Simulation summary

At the PBE level, magnesium metagermanate (MgGeO3) [#12] (+3% biaxial strain in the (001) plane, other dimensions held) shows a mean electron effective mass of 0.29 electron masses. At the r²SCAN level, carborundum (SiC) [#156] (-3% biaxial strain in the (10-10) plane) shows a mean electron effective mass of 0.36 electron masses. Experiment gives unstrained SiC (phase not stated) an electron mass of 0.6 m_e. According to rSCAN, NbOCl3 [P42/mnm] has a mean electron effective mass of 1.08 electron masses. According to PBE+D3(BJ), diantimony tritelluride (Sb2Te3) [#62] has a mean electron effective mass of 0.20 electron masses. According to PBEsol, cubic perovskite lead metastannate [#221] has a mean electron effective mass of 0.25 electron masses. At the PBEsol+D3(BJ) level, GaAl3As4 [#215] shows a mean electron effective mass of 0.14 electron masses. According to PBEsol, ScAlO3 [#221] has a mean electron effective mass of 0.59 electron masses. According to PBE, AlB3N4 [#115] (+3% biaxial strain in the (110) plane) has a mean electron effective mass of 0.49 electron masses.